DFT results

VAl3 (space group I4/mmm), D022 structure, in tension along [001], other stresses relaxed / r2SCAN meta-GGA (remark: run without spin, though a magnetic state lies lower at the highest stress; past the first instability in r2SCAN) / smallest Christoffel matrix eigenvalue ρv² over all directions at 17.5% tensile strain: -1.4 GPa / smallest Christoffel matrix eigenvalue ρv² over all directions at 20% tensile strain: -179.5 GPa
RuSi (space group Pm-3m), in tension along [211], other stresses relaxed / r2SCAN meta-GGA (remark: past the first instability in r2SCAN) / smallest Christoffel matrix eigenvalue ρv² over all directions at 7.5% tensile strain: 63.8 GPa / smallest Christoffel matrix eigenvalue ρv² over all directions at 10% tensile strain: 50.0 GPa / smallest Christoffel matrix eigenvalue ρv² over all directions at 15% tensile strain: 23.5 GPa
WC (space group P-6m2), WC-type structure, in tension along [2-1-13], other stresses relaxed / r2SCAN meta-GGA / smallest Christoffel matrix eigenvalue ρv² over all directions at 10% tensile strain: 142.8 GPa / smallest Christoffel matrix eigenvalue ρv² over all directions at 12.5% tensile strain: 48.8 GPa
Al3Sc (space group Pm-3m), L12 structure, in biaxial tension in (111), equal strains in the plane, free along its normal / r2SCAN meta-GGA (remark: past the first instability in r2SCAN) / lowest Christoffel eigenvalue ρv² over all propagation directions (12% biaxial strain): 10.2 GPa / lowest Christoffel eigenvalue ρv² over all propagation directions (14% biaxial strain): 4.0 GPa